DFT results

* Sb3SeS2 (space group P1): rev-vdW-DF2 (remark: doubtful) DOS near E_F (about ±0.4 eV) 0.154 states/eV per atom
* Ta₅Co (100) surface (space group C2/m, monoclinic), d_slab = 14.4 Å: HSE12s (remark: doubtful: the cells may be in different spin or electronic states, so their differences needn't come from the stated change) DOS near E_F (about ±0.2 eV) 0.702 states/eV per atom
* Mg₂GaAl₂ (001) surface (space group P2/m, monoclinic), d_slab = 20.7 Å: PBEsol workfunction 4.02 eV
* MgCuP (space group P-62m): r²SCAN+rVV10 DOS near E_F (about ±0.2 eV) 0.013 states/eV per atom
* WAlO₄ (space group C2/m, monoclinic), point defect Ir_{W}, 1/6 substitution: r2SCAN net spin magnetization integrated over the cell 1 μB, largest local spin magnetic moment μ_spin 0.466 μB
* In₄SnO₈ (space group C2/m, monoclinic), neutral point defect V_{In} (4-fold site), pure-element reservoirs, 26-atom supercell: HSE06 (remark: doubtful: it includes the strain energy of another functional's geometry) ΔE_f 8.75 eV
* MgSeO₄ (space group I4̄, tetragonal), point defect N_{O}, 1/16 substitution: HISS calculated width of the largest electronic gap close to E_F 4.234 eV, calculated energy gap between occupied and unoccupied states 4.234 eV, net spin magnetization integrated over the cell 1 μB, largest local spin magnetic moment μ_spin 0.649 μB
* Ti₅Te₈ (space group C2/m, monoclinic): optB88-vdW DOS near E_F (about ±0.4 eV) 0.846 states/eV per atom
* Re₃P₄ (space group P1̄, triclinic), neutral point defect V_{Re} (6-fold site), 35 atoms/cell: HSE06 DOS near E_F (about ±0.4 eV) 0.251 states/eV per atom
* NaBH₄ (001) surface (space group P4₂/nmc, tetragonal), d_slab = 11.6 Å: HSE06 calculated bandgap energy 7.03 eV
* L12 Ni₃Ge (space group Pm3̄m, cubic), point defect Ga_{Ge}, with 25% gallium: r2SCAN DOS near E_F (about ±0.4 eV) 0.786 states/eV per atom
* Co4Ni3 (space group P63/m), neutral Ni vacancy, 28-atom cell: r2SCAN mean outward relaxation of the nearest neighbours around the defect -0.025 angstrom, largest displacement magnitude among host-lattice atoms 0.047 angstrom